DFT results

PbTi2 (space group Cmcm) | r²SCAN | density of states within about 0.2 eV of the Fermi energy 1.159 states/eV per atom
CoRhV6 (space group Pm-3) | PBEsol | density of states within about 0.2 eV of the Fermi energy 0.791 states/eV per atom
Bi4Sn2ZnHg (space group I-4) | vdW-DF3-opt2 | density of states within about 0.2 eV of the Fermi energy 0.153 states/eV per atom
CrTaC (space group P3m1) | r²SCAN | density of states within about 0.2 eV of the Fermi energy 0.427 states/eV per atom | average v_F 4.025 10⁵ m/s
CuGaO2 (space group I-42d) | r²SCAN | density of states within about 0.2 eV of the Fermi energy 0.516 states/eV per atom | relative energy vs. the P63/mmc polymorph 176.5 meV atom⁻¹
MgNi2Nb (space group P4/mmm), with the lattice vectors of NbNi2In | HSE06 | density of states within about 0.2 eV of the Fermi energy 0.322 states/eV per atom | average v_F 5.946 10⁵ m/s
Sc2Se (space group I4/mmm) | rMS-RPBEl | density of states within about 0.2 eV of the Fermi energy 0.790 states/eV per atom
PtRh3 (space group Pm-3m) | WC | density of states within about 0.2 eV of the Fermi energy 1.545 states/eV per atom | average v_F 4.182 10⁵ m/s | relative energy vs. the I4/mmm polymorph 3.77 meV atom⁻¹
Zn2Ir3La (space group P6/mmm) | WC | density of states within about 0.2 eV of the Fermi energy 0.831 states/eV per atom
Hf2NbN2 (space group R-3m) | HSE06 | density of states within about 0.2 eV of the Fermi energy 0.307 states/eV per atom
Pd4HfLu3 (space group Cm), uniaxially strained by +0.8% along [001] | r²SCAN | density of states within about 0.2 eV of the Fermi energy 0.545 states/eV per atom | energy relative to the unstrained structure 0.398 meV atom⁻¹ | uniaxial tensile stress (negative in compression) 0.688 GPa
AlRh2Nb (space group Fm-3m) | HSE06 | density of states within about 0.2 eV of the Fermi energy 0.981 states/eV per atom | average v_F 2.495 10⁵ m/s
NiPd2Ta (space group P4/mmm), -1.2% biaxial strain parallel to (001) | WC | density of states within about 0.2 eV of the Fermi energy 1.717 states/eV per atom | average v_F 1.784 10⁵ m/s | largest local magnetic moment (spin contribution) 0.000 μB | spin polarization near the Fermi level 15.79 %
Sc2AsSe (space group R-3m), with the lattice vectors of Sc2AsS | LAK | density of states within about 0.2 eV of the Fermi energy 0.386 states/eV per atom | average v_F 6.047 10⁵ m/s
CoPt7 (space group I4/mmm) | PBEsol | density of states within about 0.2 eV of the Fermi energy 1.399 states/eV per atom | spin polarization near the Fermi level -24.01 % | shear modulus (VRH average) 93.01 GPa | E_VRH 251.0 GPa | second-order elastic constant C11 370.8 GPa | second-order elastic constant C12 238.7 GPa
TaNb2C (space group P63/mmc) | HSE06 | density of states within about 0.2 eV of the Fermi energy 0.808 states/eV per atom
AuGeAs2 (space group C2/m), external pressure of 10 GPa | AM05 | density of states within about 0.2 eV of the Fermi energy 0.334 states/eV per atom | average v_F 9.415 10⁵ m/s
Sn3Si7 (space group I-4m2) | LDA | density of states within about 0.2 eV of the Fermi energy 0.138 states/eV per atom
Al3ZnTi2 (space group R-3m) | HISS (remark: doubtful: a missing or small moment may come from starting with too little spin, or none) | density of states within about 0.2 eV of the Fermi energy 0.393 states/eV per atom
CuLaAs2 (space group R-3m), with the lattice vectors of LaIrAs2 | LDA | density of states within about 0.2 eV of the Fermi energy 0.896 states/eV per atom | average v_F 4.570 10⁵ m/s
YPdAu4 (space group R3m) | HSEsol | density of states within about 0.2 eV of the Fermi energy 0.424 states/eV per atom
Al3CoRu2 (space group P4/mmm) | HISS | density of states within about 0.2 eV of the Fermi energy 0.318 states/eV per atom
PtIrMo6 (space group P4/mmm) | optB88-vdW | density of states within about 0.2 eV of the Fermi energy 0.937 states/eV per atom
V2TaZrGe2 (space group P4mm) | LDA | density of states within about 0.2 eV of the Fermi energy 0.443 states/eV per atom